compound & space group & functional & remark & result & experimental value \\
\hline
monoclinic Sc4GeSe2S & P2/m, no. 10 & r2SCAN meta-GGA & without LO-TO splitting & highest-frequency Γ mode without LO–TO splitting 293 1/cm & - \\
tetragonal Au4Mg3Ca & P4/mmm, no. 123 & DFT (PBEsol) & - & lowest zone-center optical phonon frequency (negative if imaginary) 20.25 1/cm & - \\
NiAl3 & Cmcm & mBEEF & doubtful: it relaxed to a cell whose proportions differ from the given one's by over 8% & calculated electronic band gap 0.00 eV & NiAl3 (Pnma): band gap 0 eV (metallic, no gap) \\
WTaGeSi3 & Cm & SOGGA11 & - & V/N 15.0 Å3/atom & - \\